Computed values

compound & symmetry & case & theory & strain energy [meV atom⁻¹] & mean in-plane stress (negative in compression) [GPa] \\
\hline
trigonal In$_7$GaSe$_4$S$_4$ & No. 156 & biaxial ε$_∥$ = +3%, (0001) plane & PET-MAD-S 1.6+D3(BJ) (machine-learned potential) & 13.27 & 2.461 \\